DFT results

Ti2NiIr2AgAl2 (P-4m2)
functional: r2SCAN
average net Bader charge per Ti atom: 1.51 e
average net Bader charge per Ni atom: -0.61 e
average net Bader charge per Ir atom: -2.69 e
average net Bader charge per Ag atom: -0.74 e
average net Bader charge per Al atom: 1.86 e

orthorhombic ULaKS$_{4}$ (Imma)
functional: r2SCAN+rVV10
atomic volume: 31.4 Å^3/atom

triclinic C$_{7}$H$_{7}$ClN$_{2}$S (P$\bar{1}$)
functional: r2SCAN+rVV10 shifted to the HSE06 gap
zero-frequency electronic refractive index: 1.83
high-frequency dielectric constant ε$_{∞}$: 3.36
index of refraction n for 589 nm light: 1.89
long-wavelength birefringence: 0.352
birefringence Δn at 589 nm: 0.402
Abbe's number: 21

cubic PrNaTe$_{2}$ (Fd$\bar{3}$m)
functional: r2SCAN+rVV10
energy spacing of the two uppermost valence bands: 0.00 eV

tetragonal NbTi$_{2}$Ge (P4/mmm)
functional: r2SCAN
L*: 81
a* coordinate in CIELAB color space: -1
CIELAB b*: 2
CIE 1976 a,b chroma: 2

Cs2DyTmSe4 (P2/m)
functional: r2SCAN+rVV10
heat of formation: -2.04 eV atom⁻¹

tetragonal Zn$_{4}$FrP$_{3}$ (P4/mmm)
functional: r2SCAN
electron effective mass in the ab plane: 0.17 m_e
electron m* (∥ c): 46 m_e

Sc2TiNbGe2 (P-4m2)
functional: r2SCAN
incompressibility: 113 GPa